Computed values

r2SCAN+rVV10 gives the (10-11) surface of rhombohedral SbI3 (R-3) (ending in I over I and Sb) an outward displacement of the outermost I atoms relative to the slab centre of 0.03 angstrom.

r2SCAN with HSE06 band edges gives fluorine at the oxygen position (F_O) in Ge2SiO6 (C2/c) (8f site at (0.1, 0.17, 0.16), most favorable growth conditions for the defect) a defect formation enthalpy with the Fermi energy at midgap of 0.81 eV.

r2SCAN meta-GGA predicts that a neutral boron vacancy defect (Vac_B) in painite (CaAl9ZrO15(BO3)) (B-rich limit) has a formation energy of 10.12 eV.

r2SCAN+U predicts that the (100) surface of rutile NiF2 (P42/mnm) (ending in F over Ni) has an occupied surface-state energy referenced to the valence band top of 0.40 eV, an energy separation of unfilled surface states below the conduction-band bottom of 0.17 eV and an azimuthally averaged tensile surface stress of 0.9 N/m.

r2SCAN+rVV10 with HSE06 band edges gives Tb on Ag's site in Ag2In2Te3S (C2) (in the growth that favours it most) (remark: further charges may be stable) a defect formation enthalpy with the Fermi energy at midgap of 2.56 eV.

HSE06 hybrid DFT predicts that a hydrogen interstitial defect (H_i) in BaZnP2O7 (P-1) has an ε(+/-) − Ev of 4.53 eV and an Ec − ε(+/-) of 1.98 eV.

r2SCAN+rVV10 with HSE06 band edges gives chlorine at the oxygen position (Cl_O) in αII-VO(PO4) (2c site at fractional coordinates (0.25, 0.25, 0.75), growth optimized for forming this defect) (remark: further charges may be stable) a defect formation enthalpy with the Fermi energy at midgap of 1.03 eV.

r2SCAN+rVV10 predicts that the (10-1) surface of Hg2(H4TeO6)(H6TeO6)·2H2O (P-1) (ending in half a plane of H over H, HO, O, HO2 (out of HO3), Hg and Te, from the bulk band edges) has an electron affinity of 3.20 eV.

r2SCAN with HSE06 band edges gives boron at the germanium position (B_Ge) in Ge3Si13 (P1) (Wyckoff site 1a, (x, y, z) = (0, 0, 0), atomic chemical potentials minimizing the defect formation energy) a defect formation enthalpy with the Fermi energy at midgap of 0.69 eV.

r2SCAN meta-GGA predicts that the (10-12) Cu3PO4 surface (P-3m1) (outermost layer 2 O (out of Cu2O2), subsurface Cu, P, half a layer of O, 2 Cu (out of Cu2O2) and O, from the bulk band edges) has an E_vac − E_VBM of 5.38 eV.

HSE06 hybrid DFT gives the (110) MgMnGe2O6 surface (C2/c) (outermost layer O, subsurface Mn, from the bulk band edges) an electron affinity of 3.78 eV.

r2SCAN meta-GGA gives the (110) EuCu4Al8 surface (I4/mmm) (outermost layer 2 Al, subsurface 2 Al and 2 Cu) a work function of 4.39 eV.